DFT results

amorphous indium gallium zinc oxide with an atomic ratio of In:Ga:Zn = 2:3:1, Zn atom (bonded to 5 O; 2.75 Å from the defect) at interstitial H (charge +1; as a hydroxyl; nearest metals Ga at 2.6 Å, Ga at 2.6 Å, In at 2.7 Å, Zn at 2.8 Å and Ga at 2.8 Å) | HSE06 on r2SCAN geometries (remark: such values missed their lab check; a learned potential made the glass; includes a lasting rearrangement of the glass) | ⁶⁷Zn NQCC (C_Q) -15.6 MHz
amorphous In-Zn-O with In:Zn = 1:2, Zn atom (bonded to 3 O and 1 H; to 4 O without the defect; 1.67 Å from the defect) at an O vacancy holding one H (charge -1; as H on metal; the missing O was bonded to 4 Zn; nearest metals Zn at 1.7 Å, Zn at 1.8 Å, Zn at 2.3 Å, Zn at 3.2 Å and Zn at 3.4 Å) | r2SCAN (remark: such values missed their lab check; a learned potential made the glass; it may ionize in a larger cell; metals trap two of the electrons, and in HSE06 such forms are almost never as stable as charge +1; includes a lasting rearrangement of the glass; the sign means little, as η is near 1) | ⁶⁷Zn NQCC (C_Q) 12.2 MHz | asymmetry parameter η of the electric field gradient tensor 0.95
amorphous Ga-Zn-O with Ga:Zn = 1:1, Zn atom (bonded to 4 O; 3.46 Å from the defect) at interstitial H (charge -1; as H on metal; nearest metals Zn at 1.6 Å, Zn at 1.7 Å, Ga at 2.8 Å, Ga at 3.3 Å and Zn at 3.4 Å) | r2SCAN (remark: such values missed their lab check; a learned potential made the glass; usually not the lowest form at this charge; includes a lasting rearrangement of the glass) | ⁶⁷Zn NQCC (C_Q) 24.2 MHz | asymmetry parameter η of the electric field gradient tensor 0.60
amorphous In-Zn-O with In:Zn = 1:3, Zn atom (bonded to 4 O; 2.83 Å from the defect) at an O vacancy (charge +2; the missing O was bonded to 1 In and 2 Zn; nearest metals Zn at 2.2 Å, In at 2.2 Å, Zn at 2.2 Å, Zn at 2.5 Å and Zn at 2.8 Å) | HSE06 on r2SCAN geometries (remark: such values missed their lab check; a learned potential made the glass) | ⁶⁷Zn NQCC (C_Q) 14.7 MHz
amorphous Ga-Zn-O with Ga:Zn = 2:1, Zn atom (bonded to 4 O; 3.87 Å from the defect) at an O vacancy (charge 0; the missing O was bonded to 2 Ga and 1 Zn; nearest metals Ga at 1.5 Å, Ga at 1.6 Å, Zn at 1.6 Å, Zn at 3.7 Å and Ga at 3.8 Å) | LAK on r2SCAN geometries (remark: such values missed their lab check; a learned potential made the glass; the sign means little, as η is near 1) | ⁶⁷Zn NQCC (C_Q) -20.7 MHz
amorphous indium gallium zinc oxide with an atomic ratio of In:Ga:Zn = 2:1:3, Zn atom (bonded to 4 O at 1.90 to 2.06 Å), defect-free, melt-quenched sample 4 | HSE06 on r2SCAN geometries (remark: such values missed their lab check; a learned potential made the glass) | ⁶⁷Zn NQCC (C_Q) 11.7 MHz
amorphous Ga-Zn-O with Ga:Zn = 1:5, Zn atom (bonded to 3 O and 1 H; to 4 O without the defect; 1.72 Å from the defect) at an O vacancy holding one H (charge -1; as H on metal; the missing O was bonded to 2 Ga and 1 Zn; nearest metals Ga at 1.4 Å, Ga at 1.6 Å, Zn at 1.7 Å, Zn at 3.2 Å and Zn at 3.3 Å) | r2SCAN (remark: such values missed their lab check; a learned potential made the glass; it may ionize in a larger cell; metals trap two of the electrons, and in HSE06 such forms are almost never as stable as charge +1) | ⁶⁷Zn NQCC (C_Q) 21.6 MHz | asymmetry parameter η of the electric field gradient tensor 0.23
amorphous In-Zn-O with In:Zn = 2:1, Zn atom (bonded to 4 O; 3.78 Å from the defect) (the higher in coupling of 2 such) at an O vacancy (charge +2; the missing O was bonded to 3 In; nearest metals In at 2.0 Å, In at 2.3 Å, Zn at 3.3 Å, In at 3.3 Å and In at 3.6 Å) | LAK on r2SCAN geometries (remark: such values missed their lab check; a learned potential made the glass; the structure isn't a minimum in HSE06; includes a lasting rearrangement of the glass) | ⁶⁷Zn NQCC (C_Q) 16.0 MHz
amorphous In-Zn-O with In:Zn = 1:5, Zn atom (bonded to 4 O at 1.95 to 1.99 Å), defect-free, melt-quenched sample 3 | r2SCAN (remark: such values missed their lab check; a learned potential made the glass) | ⁶⁷Zn NQCC (C_Q) 19.3 MHz | asymmetry parameter η of the electric field gradient tensor 0.39
amorphous Ga-Zn-O with Ga:Zn = 1:2, Zn atom (bonded to 4 O; 1.77 Å from the defect) at an O vacancy (charge +2; the missing O was bonded to 3 Zn; nearest metals Zn at 1.8 Å, Zn at 1.9 Å, Ga at 3.0 Å, Ga at 3.1 Å and Ga at 3.2 Å) | r2SCAN (remark: such values missed their lab check; a learned potential made the glass; includes a lasting rearrangement of the glass) | ⁶⁷Zn NQCC (C_Q) 27.2 MHz | asymmetry parameter η of the electric field gradient tensor 0.39
amorphous In-Ga-Zn oxide (In:Ga:Zn = 1:3:6), Zn atom (bonded to 4 O at 1.92 to 2.00 Å), defect-free, quenched sample 8 | HSE06 on r2SCAN geometries (remark: such values missed their lab check; a learned potential made the glass) | ⁶⁷Zn NQCC (C_Q) 24.2 MHz